* the gas-phase reaction TeCl(OH) → TeCl + OH: a collision-limit estimate on ωB97M-V//PBE0-D3(BJ) (remark: not checked against measurements; spin-orbit coupling is treated only roughly) log10 of an upper bound on the high-pressure rate constant in s⁻¹ (200 °C) -12.2, log10 of an upper bound on the high-pressure rate constant in s⁻¹ (300 °C) -7.2, log10 of an upper bound on the high-pressure rate constant in s⁻¹ (400 °C) -3.7
* isolated neutral Kr–Ba diatomic system, lowest electronic state found, head-on collision, vs. center-of-mass energy: scalar-relativistic Hartree-Fock (remark: not checked against measurements) distance of closest approach (at 1 eV) 2.868 Å, distance of closest approach (at 3 eV) 2.456 Å, distance of closest approach (at 10 eV) 2.049 Å, distance of closest approach (at 30 eV) 1.684 Å, distance of closest approach (at 100 eV) 1.293 Å, distance of closest approach (at 300 eV) 0.972 Å
* isolated neutral Br–Tc diatomic system, zero of energy at infinitely separated atoms, lowest electronic state obtained: scalar-relativistic ωB97M-V (remark: not checked against measurements) interaction energy (1.3 Å apart) 46.79 eV, interaction energy (1.4 Å apart) 29.63 eV, interaction energy (1.5 Å apart) 18.39 eV, interaction energy (1.6 Å apart) 10.58 eV, interaction energy (1.8 Å apart) 1.921 eV, interaction energy (2 Å apart) -1.708 eV
* Y on Si's site in a stack of amorphous SiO2 between Mo(110) electrodes with 1.8 more O per nm², distance to the outermost electrode plane 3.9 Å, interface 1, in am-SiO2, coordination 4 O, sheet density 8.9×10¹³ cm⁻²: HSE06 (remark: one site in one model; the defect moves or rebonds away from this site; includes a wider rearrangement of the stack; a hybrid's energy for a metal is a doubtful reference; not checked against measurements) formation energy at the electrode's Fermi level (against hcp Y and Si) -3.97 eV
* polar orthorhombic (Pca21) HfO2 with Al on 6.25% of the cation sites and compensating vacancies on 1.56% of the O sites, (001) film at -3% biaxial strain, one quasi-random Hf30Al2O63 cell, uniform polarization reversal with oxygen crossing the cation planes, through Pbcm: r²SCAN+rVV10 mean travel of the anions relative to the cations 0.680 Å, effective charge of an anion over its travel -1.96 e
* α-cristobalite SiO2(101) with 4.9 Q3 silanols (single Si-OH) per nm², reaction Mo(CO)6 → Mo(CO)5* + CO (neutral ligand's displacement), 1.63 nm² simulation cell: r²SCAN+rVV10 Bader charge of the reacting O atom at the transition state -1.46 e, Bader charge of the reacting Mo atom at the transition state 1.46 e, Bader charge of the reacting C atom at the transition state 1.13 e
* adsorbed CH2 on CoSi(100) (mixed Co/Si termination, SiCl precoverage 9.4 nm⁻²), periodic surface cell of 1.17 square nanometres: r²SCAN+rVV10//rev-vdW-DF2 (remark: the same calculation in rev-vdW-DF2 missed its lab check on clean surfaces; the layer rearranges into a higher form than its reference, and a lower one may exist; the slab's lower magnetic state isn't used) formation energy (against CH4(g) and H2(g)) 1.73 eV, change in adsorption energy from the clean surface (positive if weaker) 0.85 eV
* bixbyite indium oxide, diffusion of the La_In-V_In complex, path: the lowest for long-range travel, charge -3: PBEsol (remark: a rival form or path lies close; not checked against measurements) lowest principal value of the saddle's elastic dipole less the ground state's orientation average (positive if it expands the crystal) -3.6 eV, middle principal value of the saddle's elastic dipole less the ground state's orientation average (positive if it expands the crystal) 3.1 eV, highest principal value of the saddle's elastic dipole less the ground state's orientation average (positive if it expands the crystal) 8.9 eV
* Si0.5Ge0.5(100)-(2×1) precovered with 1 ML H (one per dimer atom), after adsorptive uptake of 1.6 O/nm², in-plane supercell area: 1.23 nm2: r²SCAN+rVV10 (remark: a rebuilt layer, which a real surface needn't reach; one random arrangement of the alloy) mean Bader charge (added O bonded to 2 Si) -1.70 e, mean O-Si bond length (added O bonded to 2 Si) 1.631 Å
* clean Si(001)-(2×1) with a single subsurface Sn dopant atom just under the site, reaction SiH4(g) → SiH3* + H* (dissociative adsorption) at the two atoms of one dimer (bare Si and bare Si), 2.36 nm² simulation cell: rev-vdW-DF2//r²SCAN+rVV10 (remark: r2SCAN+rVV10 missed its lab check on barriers) activation barrier (from the adsorbed state) 0.29 eV, transition-state energy (relative to the separated reactants) -0.03 eV, reverse barrier 1.98 eV
* an isolated pair of neutral Y and Pt atoms, lowest electronic state found, classical scattering by the repulsive part of the potential, by centre-of-mass energy: scalar-relativistic PBE0 (remark: not checked against measurements) momentum-transfer cross section (at 100 eV) 4.93 Å², momentum-transfer cross section (at 300 eV) 3.31 Å², momentum-transfer cross section (at 1000 eV) 1.95 Å², momentum-transfer cross section (at 3000 eV) 1.08 Å²
* reaction HCOOH* + Cl* → HCOO* + HCl* on the Ir(111) surface: optB88-vdW//rev-vdW-DF2 (remark: the same calculation in rev-vdW-DF2 missed its lab check; the top lies below the separated reactants or products) activation barrier from the separately adsorbed reactants 0.30 eV
* 4H-silicon carbide, complex formed by a C self-interstitial and N in an interstitial position, 4H polytype, charge 0, spin 1/2, about C1 symmetry, nucleus: Si with 4 C at 1.85 to 1.90 Å, 2.76 Å from the atom with the most spin: r²SCAN on HSE06 geometries (remark: this charge is never the stable one) net spin on the atom (in its Voronoi cell) 0.041 electrons
* gaseous InMe(NH2), name: amido(methyl)indium: binary-encounter-Bethe (BEB) theory on Hartree-Fock orbitals with an ωB97M-V threshold (remark: not checked against measurements) electron-impact ionization rate coefficient (Maxwellian electrons, kT = 2 eV) 6.4e-16 m³/s, electron-impact ionization rate coefficient (Maxwellian electrons, kT = 3 eV) 3.6e-15 m³/s, electron-impact ionization rate coefficient (Maxwellian electrons, kT = 5 eV) 1.8e-14 m³/s, electron-impact ionization rate coefficient (Maxwellian electrons, kT = 10 eV) 7.7e-14 m³/s
* pristine Mo(110), reaction [C6H12BO2]* + MoCl5 → Cl* + [C6H12BO2]MoCl4* at a full inhibitor layer of pinacolborane (bound by HBpin → BC6H12O2* + ½ H2; 2.6 per nm²), A = 1.54 nm², P = 10 Pa: transition-state theory on optB88-vdW//r²SCAN+rVV10 (remark: not checked against measurements; each molecule is taken to wait as the bound ion; from a constrained structure, not a true saddle; the adsorbed precursor is ionized, so this holds only at about one per cell; with estimated vibrations) log10 of the rate constant of the reaction from the adsorbed state in s⁻¹ (400 °C) -16.2
* CH3C(C)CH on Al/Sc-terminated Al3Sc(111): rev-vdW-DF2 net Bader charge on the adsorbate -2.67 e, work function change on adsorption (one adsorbate per 1.16 nm²) -0.32 eV, highest harmonic wavenumber of the adsorbate 3028 cm-1
* am-InGaZnO4, In atom (bonded to 6 O; 3.89 Å from the defect) at an O vacancy holding two H (charge 0; as two H on metals; the missing O was bonded to 1 In and 2 Ga; nearest metals Ga at 2.0 Å, Ga at 2.0 Å, In at 2.4 Å, Zn at 2.9 Å and Zn at 3.0 Å): HSE06 on r²SCAN geometries (remark: such values missed their lab check, which had only other elements; a learned potential made the glass) quadrupole coupling C_Q of ¹¹⁵In -151 MHz
* cleavage of the Si–O bond by HF in water for the SiF3-OSi(OH)2F cluster model of SiO2, associative pathway, 3 additional explicit waters, etchant concentration 1 mol/L: LC-ωPBE-D3(BJ)/SMD//B3LYP-D4 (remark: this method missed its lab check; the change with temperature is unreliable) log10 of the Eyring rate per bond in s⁻¹ (80 °C, 1 mol/L of etchant) 7.7
* Cu(111) + 1.1 F nm⁻² (terrace), etch step *CuF + *F → CuF2(g) (the Cu is an adatom, and takes F from the terrace), in-plane supercell area: 0.88 nm2: rev-vdW-DF2//r²SCAN+rVV10 (remark: not checked against measurements) reaction energy (to the adsorbed products, before desorption) -0.37 eV
* aqueous conversion of [SiF2(OH)2] (tetrahedral, singlet) to [SiF2(OH)2(H2O)] (trigonal bipyramidal, singlet), balanced with H2O(l): LC-ωPBE-D3(BJ)/SMD//B3LYP-D4 with no outer waters (remark: not checked against measurements) standard Gibbs energy change at 25 °C 27.7 kJ/mol
* bare, unpassivated (110) RuAl, I atom (bonded to Si, and to 2 Ru and Al of the surface; one of 2 alike) of intact adsorbed SiI4, adsorbate coverage of 1.00 per nm²: r²SCAN ΔSCF on r²SCAN+rVV10 geometries (remark: its lab check passed, but had no case like this; at best metastable, as a reacted form is lower) core-level I 3d5/2 binding energy (from the Fermi level, calibrated to one measured line) 619.85 eV
* isolated neutral Kr–La diatomic system, zero of energy at infinitely separated atoms, lowest electronic state obtained: scalar-relativistic r²SCAN (remark: not checked against measurements; r2SCAN's free La atom has a configuration that isn't the lowest in CCSD(T)) interaction energy (1.1 Å apart) 176.2 eV, interaction energy (1.2 Å apart) 123.8 eV, interaction energy (1.3 Å apart) 87.07 eV, interaction energy (1.4 Å apart) 61.33 eV, interaction energy (1.5 Å apart) 43.41 eV, interaction energy (1.6 Å apart) 30.97 eV
* diamond cubic Si (Fd-3m), Ga on Si's site next to Te on Si's site, charge +1, atom: Si with 3 Si at 2.34 to 2.35 Å and 1 Te at 2.60 Å, 2.6 Å from the defect: PBEsol ΔSCF on r²SCAN geometries (remark: such values missed their lab check; one k-point can split like atoms by about 0.3 eV; the frozen core may make Si's shifts 10 to 20% too large) core-level Si 2p binding-energy shift (relative to the perfect crystal) 0.87 eV
* a (110) superlattice of rock-salt SrO and BaO, 2 and 1 cation planes in turn, stress-free, space group Immm, pseudocubic axes a ≤ b: LDA (remark: not checked against measurements) lattice constant a 5.194 Å, lattice constant b 5.194 Å, lattice constant c 5.206 Å, volume per formula unit 35.11 Å³, largest deviation of a cell angle from 90° 0.5 degrees